Calculations on LaEuN2 (R-3m, rhombohedral) with r²SCAN+rVV10 yield a formation energy from the elements of -1.4 eV/atom. With revTPSS, we obtain for Hf2AlN MAX phase (P63/mmc) a formation energy from the elements of -1.1 eV/atom.